We ran HSE06 on AgCd2InSe4 (space group Pmn21) and found that its calculated bandgap energy is 1.29 eV.

When Cs4K2(O2)3 (space group Immm, no. 71) is calculated with HSE06, the calculated bandgap energy is 3.38 eV.

We ran DD-r2SCANH with spin-orbit coupling on Pb2La2O7 (space group Fd-3m, no. 227) and found that its calculated bandgap energy is 2.67 eV.

When LiYTe2 (space group C2/m, no. 12) is calculated with HSE06, the calculated bandgap energy is 1.85 eV.

We ran HSE06 on LiAgMg2F6 (space group Immm, no. 71) and found that its calculated bandgap energy is 4.67 eV.

When polar orthorhombic hafnium oxide (space group Pca2_1, no. 29) is calculated with an optimally tuned hybrid with spin-orbit coupling, the calculated bandgap energy is 6.68 eV. In the lab, HfO2 (monoclinic, P21/c) shows a band gap of 5.8 eV.

We ran r2SCAN+rVV10 on TlAgTeCl6 (space group P312, no. 149) and found that its calculated bandgap energy is 2.39 eV.

When Li3ZnAlS4 (space group P2_1, no. 4) is calculated with DD-r2SCANH with spin-orbit coupling, the calculated bandgap energy is 5.74 eV.